Simulation summary

At the DFT (r2SCAN) level, a native Na interstitial in Na3Ga3Te2O12 garnet shows a binding energy (BE) of one additional Na atom of -0.17 eV, a voltage for inserting one sodium atom of -0.17 V, an excess volume of the cell with one added Na atom over the pristine cell of 19.5 Å³, a ΔM_tot of the cell on adding one Na atom of 0.00 μB and an insertion voltage of the first Na atom of -0.17 V.
According to r²SCAN+rVV10, the (111) face of PdPtIn2 (#225) has a surface energy σ of 1.21 J m-2.